Calculated properties

bare TiN(100), reaction MoCl5 → MoCl5* (between the inhibitors) at a full inhibitor layer of methanethiol (bound by MeSH → CH3S* + ½ H2; 6.2 per nm²), less one molecule per cell,, 1.78 nm² cell / rev-vdW-DF2//r2SCAN+rVV10 (remark: not checked against measurements; its electronic state is in doubt; the adsorbed precursor is ionized, so this holds only at about one per cell; the top may be a constrained point on the way into the layer) / E_a from the adsorbed state 0.15 eV
a-HfO2 with a surface OH coverage of 6.7 per nm², reaction C4H12NOSi* + H2 → C4H13NOSi + H* at a full inhibitor layer of bis(dimethylamino)dimethylsilane (bound by SiMe2(NMe2)2 + H* → SiC4H12N* + C2H7N; 1.7 per nm²), supercell area of 1.19 nm² / r2SCAN+rVV10 (remark: this method missed its lab check on layers' densities and losses; one patch of a glass that a learned potential made) / E_a from the adsorbed state 1.45 eV / apparent activation energy relative to the separated reactants 1.40 eV / ΔE_rxn (separated reactants → adsorbed products) 0.89 eV / ΔE_r for non-interacting reactants going to non-interacting products 2.49 eV / product desorption energy 1.61 eV